Simulation summary

crystal & symmetry & case & theory & remark & result \\
\hline
gas-phase dissociation Ru(allyl)Br⁻ → RuBr⁻ + allyl & - & - & ωB97M-V//ωB97X-D3(BJ) & not checked against measurements & dissociation energy at 0 K 3.41 eV \\
reduced-density amorphous InGaZnO₄ (ρ = 5.24 g cm⁻³) & - & O atom (bonded to 1 In, 1 Ga and 1 Zn; 3.23 Å from the defect) at interstitial H (charge -1; as a hydroxyl; nearest metals Zn at 2.5 Å, In at 2.7 Å, In at 2.9 Å, Zn at 3.0 Å and In at 3.4 Å) & DFT (r2SCAN) & not checked against measurements; a learned potential made the glass; the structure isn't a minimum in HSE06; it may ionize in a larger cell; metals trap two of the electrons, and in HSE06 such forms are almost never as stable as charge +1; without the cell's charged background, about 0.2 eV higher per unit of positive charge; with the core hole its sign may differ & initial-state O 1s binding-energy shift (relative to its element's mean in the defect-free film) -1.07 eV; initial-state O 1s binding-energy shift (relative to the same atom without the defect) -0.26 eV \\
amorphous In-Ga-Zn oxide (In:Ga:Zn = 4:2:3) & - & O atom (neighbours Ga at 1.87 Å (which has 4 O), In at 2.04 Å (5 O), In at 2.19 Å (6 O)), defect-free, quenched sample 1, 1 eV broadening, energy scale calibrated to ZnO's measured peak & r2SCAN with half a core hole & not checked against measurements; a learned potential made the glass & peak cross-section of the O K-edge absorption (1st of 3 peaks) 0.93 Mb; peak cross-section of the O K-edge absorption (2nd of 3 peaks) 1.07 Mb; peak cross-section of the O K-edge absorption (3rd of 3 peaks) 1.06 Mb \\
In₂O₃ (amorphous) & - & O atom (bonded to 4 In at 2.11 to 2.37 Å) (the lower in coupling of 2 such), quenched structure 1, no defects & HSE06 on r2SCAN geometries & such values missed their lab check; a learned potential made the glass & quadrupole coupling C_Q of ¹⁷O -3.13 MHz \\
surface reaction Si₂Cl₆* → SiCl₂SiCl₃* + Cl* on the Si-terminated PtSi(011) surface (axes b < a < c) & - & - & harmonic transition-state theory on rev-vdW-DF2 & this method missed its lab check on barriers & log10 of the forward rate constant in s⁻¹ (200 °C) 8.0; log10 of the forward rate constant in s⁻¹ (300 °C) 8.7; log10 of the forward rate constant in s⁻¹ (400 °C) 9.2; log10 of the backward rate constant in s⁻¹ (300 °C, per site at unit coverages) -4.7; log10 of the reaction probability per collision from the gas (300 °C) -4.2 \\
reaction Ru(cymene)(chd)(g) + 2 CH3CH(CH3)OH(g) → Ru(s) + C6H6(g) + 2 CH3C(CH3)O(g) + 5 C2H4(g) & - & chd: 1,3-cyclohexadiene, cymene: p-cymene & r2SCAN+rVV10//rev-vdW-DF2 & this method missed its lab check, putting depositions too far uphill & electronic reaction energy 4.20 eV; reaction free energy with each gas at 1 bar (200 °C) -0.47 eV; reaction free energy with each gas at 1 bar (300 °C) -1.34 eV; reaction free energy with each gas at 1 bar (400 °C) -2.19 eV \\
amorphous In-Ga-Zn oxide (In:Ga:Zn = 2:1:1) & - & In atom (bonded to 6 O; 2.99 Å from the defect) at an O vacancy holding two H (charge +2; as one H on metal and a hydroxyl; the missing O was bonded to 1 In, 1 Ga and 2 Zn; nearest metals In at 1.8 Å, Zn at 2.0 Å, Zn at 2.2 Å, Ga at 2.4 Å and Zn at 3.6 Å) & DFT (r2SCAN) & such values missed their lab check, which had only other elements; a learned potential made the glass & quadrupole coupling C_Q of ¹¹⁵In 144 MHz; field-gradient asymmetry η 0.74 \\
SiH2Cl2 adsorbed on Ge(100)-(2×1), with one H on each dimer atom & - & coverage 0.78 per nm², intact & r2SCAN+rVV10 & - & shortest nonbonded distance from adsorbate Si to surface H 2.97 Å; largest change in Si-Cl bond length on adsorption 0.006 Å; largest change in Si-H bond length on adsorption 0.000 Å \\
Mo₂N & I4₁/amd, #141 & substitutional manganese impurity at the nitrogen site & DFT (r2SCAN) & - & Bader charge of Mn -0.15 e; magnetic moment of Mn 0.0 μB; relaxation volume 10.7 Å³; shortest Mn-N distance 2.04 Å; shortest Mn-Mo distance 2.12 Å \\
SiF₄ + Al(CH₃)₂Cl → SiClF₃ + Al(CH₃)₂F (gas-phase ligand exchange) & - & - & r2SCAN-D4//ωB97X-D3(BJ) & not checked against measurements & transition-state enthalpy at 298 K (relative to the separated reactants, singlet path, step 1 of 2) 13.2 kJ/mol \\
diamond cubic Si & Fd-3m & Ge on Si's site next to interstitial N, charge -1, atom: N with 2 Si at 1.64 Å, part of the defect & r2SCAN ΔSCF & such values missed their lab check; one k-point can split like atoms by about 0.3 eV & core-level N 1s binding-energy shift (relative to N on Si's site at charge -1) -2.41 eV; initial-state part of the N 1s shift (relative to N on Si's site at charge -1) -2.38 eV; final-state (screening) part of the N 1s shift (relative to N on Si's site at charge -1) -0.03 eV \\
one Re atom on a free-standing trigonal-prismatic (1H) MoS₂ monolayer lacking one S atom in the upper face and the S atom directly beneath it & - & - & HSE06+rVV10 on r2SCAN+rVV10 geometries & the same calculation in r2SCAN+rVV10 missed its lab check; a second code binds it more weakly & binding energy (at its deepest site, against the free atom, positive if bound) 4.43 eV; energy relative to the free atom (at the transition state for passing through) -2.23 eV \\